First-principles data

At the DFT-PBE level, Y2InN3 (space group P-3m1) (on the lattice of Sc2InN3) shows a computed VBM–CBM gap of 1.05 eV.
According to DFT-PBE, SnTiPb$_2$O$_6$ (space group P4/mmm) has a computed VBM–CBM gap of 1.85 eV.
According to DFT-PBE, Pt2PdIrSi4 (space group Pm) (on the lattice of Pt2PdNiSi4) has a computed VBM–CBM gap of 0.00 eV.
At the GLLB-SC level, a sheet of ZrAsBr (+4% biaxial strain in its plane) shows a computed VBM–CBM gap of 3.15 eV.
At the PBE0 level, ZrHf$_2$GeO$_8$ (space group Cm) (at the lattice parameters of Hf$_2$TiGeO$_8$) shows a computed VBM–CBM gap of 6.53 eV.
In the lab, unstrained SnSrO3 (perovskite, Pnma) shows an optical gap of 4.06 eV. According to PBE0@PBE, cubic SnSrO$_3$ (-2% strain applied along the [111] axis) has a computed VBM–CBM gap of 3.45 eV.
At the HSE03 level, YLaO$_3$ (space group P3m1) (at the lattice parameters of LaScO$_3$) shows a computed VBM–CBM gap of 5.46 eV.
According to HSE06@PBE, Hf$_2$LuNaO$_6$ (space group Pmm2) has a computed VBM–CBM gap of 4.75 eV.